r2SCAN meta-GGA predicts that the (031) face of orthorhombic ordered In0.5Ga0.5O (Ima2, orthorhombic) (remark: perhaps lowered by a distortion) has a surface energy of 0.53 J/m2.